formula, symmetry, system, method, remark, result
Cu2HgGeS2Te2, Fmm2, "(110) surface, 8.7 Å film", PBEsol, "doubtful: the cells may differ in a second way, such as a distortion that only some of them made, so their differences needn't come from the stated change", electron affinity 4.7 eV
GaFeU, P-62m, -, PBEsol, -, net magnetic moment 0.1 μB/atom
Cd5Mg3Se8, Pm, "neutral Se-site vacancy (V_Se) (site 2 of 6), 32-atom host supercell", MN15, -, calculated widest gap near the Fermi level 3.836 eV; calculated gap between filled and empty levels 3.836 eV
Ca2Cs2H2ClF3, Fmmm, -, r2SCAN, -, bulk modulus 37 GPa
Ni2VSi3, R3m, "neutral Ni-site vacancy (v_Ni) (next to 5 Si and 3 V), 24-atom host supercell", rev-vdW-DF2, -, density of states within about 0.4 eV of the Fermi level 0.540 states/eV per atom
ZnNiPd2Sc4, R-3m, "(11-20)-oriented surface, 6.9 Å thick", PBEsol, -, work function 3.6 eV
In2Ag2STe3, C2, -, HSE06, -, calculated band gap 1.1 eV
In2Ru, P4/mmm, "Cd-for-In substitution (Cd_In), sublattice concentration 1/16", HSE06, -, density of states within about 0.4 eV of the Fermi level 0.349 states/eV per atom
Zn2MgS3, I-4m2, "neutral Mg-site vacancy (V_Mg), relative to the pure elements, supercell of 30 atoms", PBEsol, -, formation energy 5.5 eV
Ta7Mo, P2/m, "neutral Mo-on-Ta antisite (site 2 of 4), 32-atom cell", r2SCAN, -, density of states within about 0.4 eV of the Fermi level 1.119 states/eV per atom
Cu3AuBa2As4, P-4m2, "neutral As-site vacancy (V_As) (site 2 of 3), relative to the pure elements, supercell of 40 atoms", r2SCAN+SOC, doubtful: it includes the strain energy of another functional's geometry, formation energy 0.8 eV
CuCo4, R-3m, "(10-11)-oriented surface, 8.5 Å thick", N12, -, net magnetic moment 1.3 μB/atom
Mg4Zn3O7, R3, "neutral O vacancy (site 1 of 3), 28-atom cell, from the pure elements", MACE-MPA-0 (machine-learned potential), -, formation energy 6.0 eV
Ga2ZnPt2, P4/mbm, "(100)-oriented surface, 3.5 Å thick", vdW-DF-C09, doubtful: it includes the strain energy of another functional's geometry, surface energy 1.9 J/m2
Al2MoO6, P42/mnm, "(001) surface, 17.1 Å film", r2SCAN, -, ionization energy 5.5 eV
Fe3Ge, Pm-3m, "Sn substituting for Fe, 16.7% Sn", LDA (VWN), -, density of states within about 0.4 eV of the Fermi level 0.906 states/eV per atom; spin polarisation near the Fermi level 8.83 %; net spin moment of the cell 3.877 μB; largest spin moment on one atom 2.514 μB
CsPbAs, R3m, "(010) surface, 15.3 Å film", LDA, -, electron affinity 2.6 eV
CrW3B4, Imm2, "(010)-oriented surface, 7.7 Å thick", HSE06, -, calculated band gap 0.0 eV
Ti4AuZnC2, P-6m2, -, PET-OMAD-S (machine-learned potential), -, formation energy -0.7 eV/atom
Nb5Ta3C4, P3m1, "Sc-for-Ta substitution (Sc_Ta) (site 1 of 3), sublattice concentration 1/12", r2SCAN, -, lattice constant a 3.128 Å; lattice constant c 19.92 Å; mean distance from the doped site to its 3 nearest neighbours 2.276 Å; change in volume per atom 0.422 %
AlIn3As4, P-4m2, "neutral In self-interstitial (In_i), relative to the pure elements, supercell of 32 atoms", r2SCAN, doubtful, formation energy 3.5 eV
SiSbSe3, R-3, "2D sheet, 1-layer slab", HSE06+D3, -, mean distance to the nearest neighbour 2.404 Å; height between the outermost atoms 3.660 Å; lattice constant a 6.673 Å
Rb4FrH5, Immm, "(100)-oriented surface, 8.5 Å thick", HISS, -, calculated smallest direct gap 3.524 eV
Co4Rh3, I4/mmm, "Ni-for-Co substitution (Ni_Co) (site 2 of 2), sublattice concentration 1/20", PBEsol, -, density of states within about 0.4 eV of the Fermi level 1.385 states/eV per atom; spin polarisation near the Fermi level -16.55 %; net spin moment of the cell 36.34 μB; largest spin moment on one atom 1.747 μB